ordered Mg0.25Zn0.75Se (P-43m) by evGW@r²SCAN -> calculated E_gap 3.17 eV
Sr3Lu2O5Te (P4/mmm), using the Sr3Sc2O5Te cell parameters by TASK -> calculated E_gap 3.82 eV